First-principles data

Within HSE06, a near-interface Sb_Si defect on a Si DB site (three N neighbors) in the SiO2/Si3N4 stack (within non-crystalline Si3N4, 6.8 Å from interface no. 1) (remark: one site in one model; a metastable level; the defect moves or rebonds away from this site; this method missed its lab check) is found to have a -1/-2 trap level above the valence band edge of amorphous Si3N4 of 2.52 eV.